DFT results

| crystal | symmetry | functional | remark | hole effective mass (harmonic mean over directions) [m₀] |
|---|---|---|---|---|
| lanthanum gallium iron oxide La2GaFeO6 | R-3 | DFT-LDA | not the ground state; doubtful | 1.082 |